HSE06 run on CdGa2GeAs4 (space group I-42m), on the lattice of CdGa2SnAs4 finished: theoretical smallest direct gap = 0.382 eV
PBEsol run on MgNa2SiSe4 (space group I-42m, No. 121), at the lattice parameters of MgAg2SiSe4 finished: theoretical smallest direct gap = 2.116 eV
r2SCAN run on Cd2InTaO6 (space group R3, No. 146), at the lattice parameters of Mn2InTaO6 finished: theoretical smallest direct gap = 3.091 eV
HSE06 run on RbCd2Zn2As3 (space group P-4m2), on the lattice of RbMg2Zn2As3 finished: theoretical smallest direct gap = 1.096 eV
TASK run on BaAlGeH (space group P3m1, No. 156), +1.5% [0001] uniaxial strain finished: theoretical smallest direct gap = 1.884 eV
LC-ωPBE run on Cu2SiSe3 (space group Cc), +4.5% biaxial strain in the (100) plane finished: theoretical smallest direct gap = 5.668 eV, median energy of the optical transitions = 9.936 eV
LDA run on K2SnH5F (space group I4mm, No. 107) finished: theoretical smallest direct gap = 1.604 eV
HSE06 run on RbLiMgSe2 (space group I-4m2, No. 119) finished: theoretical smallest direct gap = 3.715 eV
HSE06 run on AgBi2S3F (space group P21/m) finished: theoretical smallest direct gap = 1.767 eV, median energy of the optical transitions = 4.056 eV
HSE06 run on Rb2TiBrCl5 (space group I4mm, No. 107), +2.25% strain along the [110] axis, no transverse cell relaxation finished: theoretical smallest direct gap = 3.195 eV, energy relative to the unstrained cell = 0.355 meV/atom, uniaxial stress, positive in tension = 0.351 GPa
HSE06 run on Al3SiCP2N (space group Pm, No. 6) finished: theoretical smallest direct gap = 1.444 eV
HSE06 run on In3P2As (space group I-4m2) finished: theoretical smallest direct gap = 1.018 eV